First-principles data

formula & symmetry & case & method & remark & result \\
\hline
ordered In0.2Ga0.2Al0.6Sb & Imm2, #44 & - & PBEsol & - & heat of formation -0.09 eV per atom \\
Zn2BeCaO4 & I-42m, #121 & - & SevenNet-l3i5 (machine-learned potential) & - & elastic tensor component C44 75.36 GPa; Poisson's ratio (Hill) 0.337; polycrystalline longitudinal elastic wave velocity vl 5.558 km/s; polycrystalline transverse sound velocity 2.759 km/s; ΘD (elastic) 411.1 K \\
GaCo2Ge2 & P-3m1, #164 & - & r2SCAN & - & density of states N(E) averaged over approximately EF ± 0.2 eV 0.326 states/eV per atom; polarization-averaged intraband plasma energy 4.003 eV; in-plane Drude plasma frequency 4.372 eV; Drude plasma energy ħω_p along the c axis 3.139 eV; bulk resistivity × MFP, directional mean 16.57 10⁻¹⁶ Ω m²; product of resistivity and electron mean free path in the ab plane 13.72 10⁻¹⁶ Ω m² \\
IrCsS2 & R-3m, #166 & - & PBEsol & - & volume per atom 21.5 Å3/atom \\
InCu5Ge & P4/mmm, #123 & - & HSE06 & - & calculated bandgap energy 0.00 eV \\
Al3NiIrRu & P4mm, #99 & - & r2SCAN+rVV10 & - & heat of formation -0.84 eV per atom \\
Ag2TiSb & P4/mmm, #123 & - & HISS & - & bulk modulus 105 GPa \\
SbSO & I4/mmm, #139 & - & HSE06 & - & wavenumber of the lowest-lying optical phonon at the Brillouin zone centre (negative if imaginary) -114.9 1/cm \\
C & Fd-3m, #227 & uniaxially strained by +2.4% along [111], zero transverse strain & r2SCAN & - & average nearest-neighbor distance ⟨dNN⟩ 1.547 Å; min. C–1NN distance 1.547 Å; distance from C to its farthest first-shell neighbor 1.580 Å \\
GeSiC & Imm2, #44 & - & GFN1-xTB (tight binding) & - & wavenumber of the lowest-lying optical phonon at the Brillouin zone centre (negative if imaginary) 94.65 1/cm \\
TaGaSrO5 & C2/c, #15 & - & LDA & - & harmonic average of the effective mass of holes over crystal directions 2.496 m₀ \\
SnVMg & P4/nmm, #129 & under 4 GPa pressure & r2SCAN & - & unit-cell parameter a 3.992 Å; c lattice constant 7.001 Å; crystallographic density Dx 5.772 g/cc; average nearest-neighbor distance ⟨dNN⟩ 2.779 Å; ⟨dNN⟩ (Sn site, 9-fold coordination) 2.803 Å \\
InZn3Ba & I4mm, #107 & - & optB88-vdW & - & density of states N(E) averaged over approximately EF ± 0.2 eV 0.594 states/eV per atom \\
CdAg2SiSe2Te2 & C2, #5 & - & HLE16 & - & harmonic average of the effective mass of holes over crystal directions 1.260 m₀ \\
ScSeCl & Pmmn, #59 & - & AK13 & doubtful & harmonic average of the effective mass of holes over crystal directions 0.760 m₀ \\
PbSnGe3Si3 & Pm, #6 & - & PET-OMAD-S (machine-learned potential) & - & bulk modulus 60 GPa \\
AuRbCsCl & F-43m, #216 & - & HSE06 & - & calculated direct band gap 4.035 eV \\
Al4Ga2CuLa & P4/mmm, #123 & - & PBEsol & - & elastic tensor component C33 159.5 GPa; elastic tensor component C44 68.37 GPa; Poisson's ratio (Hill) 0.261; polycrystalline longitudinal elastic wave velocity vl 5.489 km/s; polycrystalline transverse sound velocity 3.121 km/s; ΘD (elastic) 392.6 K \\
TiAg2 & Cmcm & - & AM05 & not the ground state & net spin moment 0.15 μ_B/atom \\
MoNb2Sc & Immm, #71 & - & HSE12s & - & calculated bandgap energy 0.00 eV \\
Al3Ga2N3P2 & R3m, #160 & under 7.5 GPa pressure & r2SCAN & - & volume per atom 13.5 Å3/atom \\
Ga5AlN2P4 & P3m1 & -0.8% biaxial strain in the (11-20) plane & PBEsol & - & wavenumber of the lowest-lying optical phonon at the Brillouin zone centre (negative if imaginary) 48.75 1/cm \\
Ga2CuAsS2 & I-4m2, #119 & - & HSE06 & - & unit-cell parameter a 3.855 Å; c lattice constant 16.37 Å; crystallographic density Dx 4.669 g/cc; average nearest-neighbor distance ⟨dNN⟩ 2.348 Å; mean interatomic distance between copper and its 4 nearest neighbouring atoms 2.332 Å \\
ordered In0.5Ga0.5As0.5P0.5 & P-4m2, #115 & uniaxial strain ε = -0.75% along [001] & PET-OMat-S (machine-learned potential) & - & volume per atom 25.0 Å3/atom \\
SrLi2I4 & C2/m, #12 & in the Li2CaI4 lattice & HSE06 & - & wavenumber of the lowest-lying optical phonon at the Brillouin zone centre (negative if imaginary) 27.95 1/cm \\
CoB2 & P63/mmc, #194 & - & HSEsol & - & volume per atom 7.4 Å3/atom \\
InB4P3As2 & I-4m2, #119 & - & r2SCAN & - & crystallographic density Dx 4.264 g/cc; average nearest-neighbor distance ⟨dNN⟩ 2.096 Å; unit-cell parameter a 3.197 Å; c lattice constant 30.54 Å; ⟨dNN⟩ (B site, 4-fold coordination) 1.977 Å \\
VSi2 & Fm-3m, #225 & - & HSE06 & - & density of states N(E) averaged over approximately EF ± 0.2 eV 0.513 states/eV per atom; average Fermi velocity 6.152 10⁵ m/s \\
HfPdNiGa & F-43m & - & HISS & - & calculated bandgap energy 0.00 eV \\
Rh3Hf2Y & P4/mmm, #123 & - & BEEF-vdW & without LO-TO splitting & highest Γ-point phonon frequency 168 1/cm \\
CdSrAsI & R-3m, #166 & - & HSE06+D3(BJ) & - & volume per atom 30.7 Å3/atom \\
SnAlCuTe4 & I-4, #82 & - & PBEsol & - & wavenumber of the lowest-lying optical phonon at the Brillouin zone centre (negative if imaginary) 51.10 1/cm \\